AgInTe2 (I-42m), +0.5% biaxial strain in the (110) plane
functional: PBEsol
remark: doubtful
ε(0): 13.8
observed: unstrained AgInTe2 (I-42d): static permittivity 16.1 (298 K)